{"formula": "InP (indium(III) phosphide)", "sg": "F-43m, cubic", "case": "perfect 0° (screw) dislocation, b = 1/2⟨110⟩, line direction ⟨110⟩, lowest-energy core found, periodic dislocation dipole, core separation 20 Å", "xc": "r²SCAN", "remark": "not checked against measurements; a split core, whose energy depends on the cell; the lowest core is split in two, so its energy depends on the cell", "E_c at r_0 = b [eV/Å]": 0.350, "dislocation line energy (core + elastic) [eV/Å]": 0.656}